We ran ωB97X-D3(BJ) on gaseous CFI2⁻ (singlet, anion of: fluorodiiodomethyl radical) and found that its C Hirshfeld charge is -0.16 e, its F Hirshfeld charge is -0.12 e and its Hirshfeld atomic charge of each I is -0.36 e.
When gaseous CHI⁺ (doublet, cation of: iodomethylene) is calculated with ωB97X-D3(BJ), the C Hirshfeld charge is 0.16 e, the H Hirshfeld charge is 0.16 e, the I Hirshfeld charge is 0.68 e, the Hirshfeld spin population on the C atom is 0.75, the Hirshfeld spin population on the H atom is 0.06 and the Hirshfeld spin population on the I atom is 0.20.
When gaseous CHFCl2⁻ (doublet, in loosely held pieces, anion of: dichlorofluoromethane) is calculated with ωB97X-D3(BJ), the C Hirshfeld charge is -0.03 e, the H Hirshfeld charge is 0.04 e, the F Hirshfeld charge is -0.11 e, the minimum Hirshfeld atomic charge q(Cl) is -0.81 e, the most positive Hirshfeld charge on a single Cl atom is -0.09 e and the Hirshfeld spin population on the C atom is 0.69.
When gaseous CF2ClI⁻ (doublet, anion of: chlorodifluoroiodomethane) is calculated with ωB97X-D3(BJ), the C Hirshfeld charge is 0.02 e, the Hirshfeld atomic charge of each F is -0.13 e, the Cl Hirshfeld charge is -0.17 e, the I Hirshfeld charge is -0.59 e, the Hirshfeld spin population on the C atom is 0.43 and the Hirshfeld N<sub>α</sub> − N<sub>β</sub> for each F atom is 0.04.
We ran ωB97X-D3(BJ) on gaseous CF3Br (name: bromotrifluoromethane) and found that its C Hirshfeld charge is 0.21 e, its Hirshfeld atomic charge of each F is -0.07 e and its Br Hirshfeld charge is 0.00 e.
When gaseous CF3Br⁻ (doublet, anion of: bromotrifluoromethane) is calculated with ωB97X-D3(BJ), the C Hirshfeld charge is 0.08 e, the Hirshfeld atomic charge of each F is -0.14 e, the Br Hirshfeld charge is -0.66 e, the Hirshfeld spin population on the C atom is 0.51, the Hirshfeld N<sub>α</sub> − N<sub>β</sub> for each F atom is 0.06 and the Hirshfeld spin population on the Br atom is 0.30.
When gaseous CH2FBr (name: bromofluoromethane) is calculated with ωB97X-D3(BJ), the C Hirshfeld charge is 0.03 e, the Hirshfeld atomic charge of each H is 0.06 e, the F Hirshfeld charge is -0.10 e and the Br Hirshfeld charge is -0.05 e.
We ran ωB97X-D3(BJ) on gaseous CHFI⁻ (singlet, anion of: fluoroiodomethyl radical) and found that its C Hirshfeld charge is -0.30 e, its H Hirshfeld charge is -0.03 e, its F Hirshfeld charge is -0.20 e and its I Hirshfeld charge is -0.48 e.
When gaseous CHClI (name: chloroiodomethyl radical) is calculated with ωB97X-D3(BJ), the C Hirshfeld charge is -0.11 e, the H Hirshfeld charge is 0.07 e, the Cl Hirshfeld charge is 0.00 e, the I Hirshfeld charge is 0.05 e, the Hirshfeld spin population on the C atom is 0.65 and the Hirshfeld spin population on the H atom is 0.04.
When gaseous CCl3Br (name: bromotrichloromethane) is calculated with ωB97X-D3(BJ), the C Hirshfeld charge is 0.02 e, the Hirshfeld atomic charge of each Cl is -0.01 e and the Br Hirshfeld charge is 0.00 e.
We ran ωB97X-D3(BJ) on gaseous CF2ClBr⁺ (doublet, cation of: bromochlorodifluoromethane) and found that its C Hirshfeld charge is 0.23 e, its Hirshfeld atomic charge of each F is 0.02 e, its Cl Hirshfeld charge is 0.27 e, its Br Hirshfeld charge is 0.47 e, its Hirshfeld spin population on the C atom is 0.01 and its Hirshfeld N<sub>α</sub> − N<sub>β</sub> for each F atom is 0.00.
We ran ωB97X-D3(BJ) on gaseous HCOF (name: formyl fluoride) and found that its C Hirshfeld charge is 0.22 e, its O Hirshfeld charge is -0.23 e, its H Hirshfeld charge is 0.09 e and its F Hirshfeld charge is -0.08 e.